DFT results

harmonic transition-state theory on rev-vdW-DF2 gives the reaction Ru(cyclo[CH2CHCHCHCHCH])(cymene)* → Ru(cymene)* + cyclo[CH2CHCHCHCHCH]* on Ru(10-11) (cymene: p-cymene) (remark: this method missed its lab check on barriers; only an estimate, as no saddle converged) a log10 of the backward rate constant in s⁻¹ (300 °C, per site at unit coverages) of 7.6.
harmonic transition-state theory on rev-vdW-DF2 gives the reaction Rh(C2H4)(Cp)* → Rh(Cp)* + C2H4* on Rh(100) (remark: this method missed its lab check on barriers; the barrier may be far too high, as the path may not begin at the reactant's lowest pose) a log10 of the backward rate constant in s⁻¹ (300 °C, per site at unit coverages) of 9.1.
harmonic transition-state theory on rev-vdW-DF2 predicts that the reaction MoCp2Cl2* + AlH2* → MoCp2Cl* + AlH2Cl* on Mo(110) (remark: this method missed its lab check on barriers; an adsorbate's ring lies on the surface, and has nearly left its metal; the path may rise further; the barrier may be far too high, as the path may not begin at the reactant's lowest pose; only an estimate, as no saddle converged) has a log10 of the backward rate constant in s⁻¹ (300 °C, per site at unit coverages) of -22.2.
harmonic transition-state theory on optB88-vdW//rev-vdW-DF2 gives the reaction RuH(PF3)2* → Ru(PF3)2* + H* on Al/Ru-terminated RuAl(110) (remark: the same calculation in rev-vdW-DF2 missed its lab check on barriers; a pose with a barely broken bond is lower; the saddle has no imaginary mode on a rigid slab) a log10 of the backward rate constant in s⁻¹ (300 °C, per site at unit coverages) of 9.8.
harmonic transition-state theory on optB88-vdW//rev-vdW-DF2 predicts that Si3H8* → SiH3SiHSiH3* + H* on the Si-terminated NiSi2(111) surface with 1.7 PF3/nm² preadsorbed (1.15 nm² surface supercell) (remark: the same calculation in rev-vdW-DF2 missed its lab check on clean surfaces' barriers; an adsorbed state may be short-lived) has a log10 of the backward rate constant in s⁻¹ (300 °C, per site at unit coverages) of -0.4.
harmonic transition-state theory on r2SCAN+rVV10//rev-vdW-DF2 gives the reaction SiH3CH3* → SiH2CH3* + H* on Ni/Si-terminated NiSi(111) precovered with 1.9 (Cp) per nm² (1.54 nm² cell) (remark: the same calculation in rev-vdW-DF2 missed its lab check on clean surfaces' barriers) a log10 of the backward rate constant in s⁻¹ (300 °C, per site at unit coverages) of -0.5.
harmonic transition-state theory on r2SCAN+rVV10//rev-vdW-DF2 predicts that the Si3H8* → SiH3SiH2SiH2* + H* step on CsCl-type RuSi(110) with Ru/Si termination and a PF3 precoverage of 3.1 nm⁻² (0.97 nm² surface supercell) (remark: the same calculation in rev-vdW-DF2 missed its lab check on clean surfaces' barriers; an adsorbate has partly split) has a log10 of the backward rate constant in s⁻¹ (300 °C, per site at unit coverages) of 9.6.
harmonic transition-state theory on RPBE//rev-vdW-DF2 predicts that the reaction Cu(dmap)* → Cu(CH3N(CH2)CH2CH(CH3)O)* + H* on Al/Cu-terminated θ-CuAl2(101) (dmap: 1-dimethylamino-2-propoxide) (remark: the surface itself rearranges) has a log10 of the backward rate constant in s⁻¹ (300 °C, per site at unit coverages) of 2.3.
harmonic transition-state theory on r2SCAN+rVV10//rev-vdW-DF2 predicts that the ligand-loss step in which adsorbed Al(CH3CH(CH2)CH3)(Cp) sheds its Cp ring, which stays adsorbed, leaving Al(CH3CH(CH2)CH3)*, on the NiAl(100) surface terminated by Al (remark: the same calculation in rev-vdW-DF2 missed its lab check on barriers; no saddle, as the path falls straight to the products) has a log10 of the backward rate constant in s⁻¹ (300 °C, per site at unit coverages) of 2.3.
harmonic transition-state theory on r2SCAN+rVV10//rev-vdW-DF2 gives the reaction SiH4* → SiH3* + H* on Si-terminated NbSi2(10-12) precovered with 5.2 I per nm² (1.53 nm² cell) (remark: the same calculation in rev-vdW-DF2 missed its lab check on clean surfaces' barriers; the layer rearranges into a higher form than its reference, and a lower one may exist; an adsorbed state may be short-lived; the surface itself rearranges) a log10 of the backward rate constant in s⁻¹ (300 °C, per site at unit coverages) of 6.3.
harmonic transition-state theory on RPBE//rev-vdW-DF2 gives the dissociation of adsorbed CH3F into adsorbed CH3 and F on Ir(100) a log10 of the backward rate constant in s⁻¹ (300 °C, per site at unit coverages) of -3.7 and a log10 of the reaction probability per collision from the gas (300 °C) of -17.2.